crystal, symmetry, case, theory, result
Na2Pd3O4, Immm, "Cu substituting for Pd (site 2 of 2), 1 in 12", DFT-PBEsol, lattice constant a 3.038 Å; lattice constant b 5.423 Å; lattice constant c 13.13 Å; mean distance from the doped site to its 4 nearest neighbours 1.985 Å; change in volume per atom -0.921 %
TiWCoPt, Pmmm, -, DFT (r2SCAN), lattice constant a 3.666 Å; lattice constant b 3.862 Å; lattice constant c 3.954 Å
tetragonal TaPt14Cu, "P4/mmm, No. 123", "Al-for-Pt substitution (site 5 of 5), with 3.57% aluminum", DFT (r2SCAN), lattice constant a 5.544 Å; lattice constant c 7.876 Å; mean distance from the doped site to its 12 nearest neighbours 2.745 Å; change in volume per atom -0.341 %
monoclinic Cu2SnTe3, "Cm, No. 8", "Ru-for-Sn substitution, on 1 of 5 sublattice sites", DFT (r2SCAN), lattice constant a 7.410 Å; lattice constant b 12.85 Å; lattice constant c 4.334 Å; mean distance from the doped site to its 4 nearest neighbours 2.548 Å; change in volume per atom -2.733 %
rhombohedral LaBi2AlO6, "R3, No. 146", "Sc-for-La substitution, on 1 of 4 sublattice sites", DFT-PBEsol, lattice constant a 5.769 Å; lattice constant c 14.37 Å; mean distance from the doped site to its 6 nearest neighbours 2.155 Å; change in volume per atom -2.672 %
calcium titanate-type MgAl2O4, -, "Re-for-Mg substitution, on 1 of 6 sublattice sites", DFT (r2SCAN), lattice constant a 2.792 Å; lattice constant b 9.242 Å; lattice constant c 9.425 Å; change in volume per atom 1.938 %
double perovskite Ba2InTaO6, -, "Sc-for-Ba substitution, on 1 of 8 sublattice sites", DFT-PBEsol, lattice constant a 8.256 Å; change in volume per atom -0.534 %
monoclinic Pb3Sn2S2Te3, "Cm, No. 8", "Al-for-Sn substitution (next to 3 S and 3 Te), on 1 of 6 sublattice sites", DFT-PBEsol, lattice constant a 7.537 Å; lattice constant b 4.346 Å; lattice constant c 17.77 Å; mean distance from the doped site to its 6 nearest neighbours 2.709 Å; change in volume per atom -1.442 %